DFT results

According to SCAN, WSiO4 (Pnc2) (remark: doubtful: it includes the strain energy of another functional's geometry) has a formation energy of -2.22 eV per atom.
At the LDA level, InScO3 (C2/m, #12) shows a formation energy of -2.79 eV per atom.
According to LDA, MgP2TiTe6 (C2) (remark: not the ground state; doubtful: it includes the strain energy of another functional's geometry) has a formation energy of -0.24 eV per atom.
According to revPBE, ordered PbSe0.5Te0.5 (R-3m, #166) has a formation energy of -0.47 eV per atom.
According to r2SCAN, PbCd5S3Se3 (Cm, #8) has a formation energy of -0.70 eV per atom.
According to PBEsol, ScTi3C4 (Cmmm, #65) has a formation energy of -0.75 eV per atom.
According to rSCAN, TaWSe4 (P-3m1, #164) (remark: doubtful: it includes the strain energy of another functional's geometry) has a formation energy of -0.76 eV per atom.
At the MACE-MPA-0 (machine-learned potential) level, PtIrAgCu (P3m1) shows a formation energy of 0.15 eV per atom.
At the r2SCAN+rVV10 level, ordered PtGe0.25Si0.75 (Pm, #6) (remark: doubtful: it includes the strain energy of another functional's geometry) shows a formation energy of -0.64 eV per atom.
According to MACE-MPA-0 (machine-learned potential), Mg2ZrGeN4 (Cm, #8) has a formation energy of -0.58 eV per atom.
When SiC (cubic, beta, F-43m) is measured, the formation enthalpy is -65.3 kJ/mol (298.15 K). At the PET-MAD-S 1.6 (machine-learned potential) level, 14H-silicon carbide (P3m1, #156) shows a formation energy of -0.34 eV per atom.
At the PW91 level, Li2Zn (R3m) shows a formation energy of -0.07 eV per atom.
At the LAK level, BaSrZrTiO6 (P4/n, #85) (remark: doubtful: it includes the strain energy of another functional's geometry) shows a formation energy of -3.54 eV per atom.
According to PET-MAD-S 1.6 (machine-learned potential), Pt5TlPb (P4/mmm) has a formation energy of -0.04 eV per atom.
According to r2SCAN, NbW3S8 (Pmm2, #25) (remark: doubtful: it includes the strain energy of another functional's geometry) has a formation energy of -0.95 eV per atom.
At the LDA level, YSc4InN6 (Cm, #8) (remark: doubtful: it includes the strain energy of another functional's geometry) shows a formation energy of -1.82 eV per atom.